Li2Sr2ScGaN4 [P21] by DFT (r2SCAN) -> bulk modulus 90 GPa